{"compound": "the aqueous cleavage of the Si-N bond of Si(SiH3)2(NH2)-NHSiH3 (a cluster model of silicon-rich nitride) by water (helped by H3PO4)", "system": "3 further explicit waters, etchant at 1 mol/L, associative path", "method": "PBE0-D3(BJ)/SMD//B3LYP-D4", "remark": "this method missed its lab check", "free energy of the adduct INT4 relative to the isolated reactants at 25 °C [kJ/mol]": -10.4, "Gibbs energy change from the separated reactants to the fifth transition state (Si–O bond rupture) at 25 °C [kJ/mol]": 15.4, "free-energy difference at 25 °C (fifth intermediate, an adduct, minus separated reactants) [kJ/mol]": -13.0, "product-complex free energy at 25 °C, referenced to the free reactants [kJ/mol]": -34.3}
{"compound": "Si–N bond cleavage by F⁻ in the silicon nitride cluster model Si(NH2)2(OH)-NH2 in aqueous solution", "system": "3 further explicit waters, etchant at 1 mol/L, associative path", "method": "ωB97M-V/C-PCM//B3LYP-D4", "remark": "this method missed its lab check", "free energy of the adduct INT4 relative to the isolated reactants at 25 °C [kJ/mol]": 37.2, "free-energy difference at 25 °C (fifth intermediate, an adduct, minus separated reactants) [kJ/mol]": 37.7}